First-principles data

At the HSEsol level, the (100) surface of Rh4CoNi5 in C2/m (12.8 Å film) (remark: doubtful: the run may have ended in a false, metastable or unconverged electronic or spin state) shows a work function φ of 4.42 eV.